DFT results

We ran rev-vdW-DF2 on the formation of SiH3* and Cl* from SiH3Cl* on the Ni/Si-terminated NiSi(111) slab with CO preadsorbed at a surface density of 8.6 nm⁻² (1.16 nm² cell) (remark: the barrier may be too high, as the path starts above the reactants' lowest state; the surface itself rearranges; the layer rearranges into a higher form than its reference, and a lower one may exist) and found that its Si-Cl distance in the transition state (breaking bond) is 2.33 Å, its magnitude of the transition state's imaginary frequency (rigid slab) is 233 cm-1, its net Bader charge on the adsorbate in the transition state is -0.18 e and its zero-point correction to the forward barrier is -0.03 eV.